DFT results

Within hybrid DFT (HSE06), Ge substituting for Al (site 3 of 4) in In3Al4P6As [Cm] (1 in 12) is found to have a theoretical largest eigenvalue gap in the neighborhood of the Fermi level of 1.687 eV and a theoretical energy gap between occupied and unoccupied states of 0.000 eV.